Calculated properties

With r2SCAN, we obtain for SrScIn (P4/nmm, No. 129) a shear modulus of 21.6 GPa, a Young's modulus of 54.1 GPa, a Poisson ratio of 0.25, a density of 4.23 g/cm³, a hydrostatic bulk modulus of 36.5 GPa and a universal anisotropy index of 0.54. Calculations on LaAu$_{6}$Al$_{4}$ (P-6m2, No. 187) with r2SCAN yield a states at Fermi level with spin-orbit coupling of 0.35 per eV per atom.